1. diffusion of the pair of substitutional As and a vacancy on Si sites along the Σ13 (510)[001] symmetric tilt grain boundary in diamond-cubic Si, charge 0: r²SCAN (remark: not checked against measurements) segregation energy relative to the same defect in bulk Si (negative = favorable) -1.36 eV